Task: estimate the r2SCAN+rVV10 result for m-Hf$_{0.5}$Zr$_{0.5}$O$_2$ (P21/c) (on a (011) polar-phase template at +2% epitaxial strain, in its own energetically favored orientation, one Hf$_{16}$Zr$_{16}$O$_{64}$ quasirandom configuration).
Answer: average transverse effective charge Z*$_T$ of Hf 5.21 e, average transverse effective charge Z*$_T$ of Zr 5.28 e and average transverse effective charge Z*$_T$ of O -2.62 e